Computed values

Crystal	Symmetry	Case	Method	Result
Hf4Zr3N8	C2/m, monoclinic	V_N^0 (next to 2 Hf and 3 Zr), relative to the pure elements, supercell of 30 atoms	DFT-PBEsol	formation energy 3.48 eV
Ta7WC4	Pm, monoclinic	Mo_Ta (site 5 of 7), 1-in-14 replacement	r2SCAN+SOC	density of states within about 0.4 eV of the Fermi level 0.323 states/eV per atom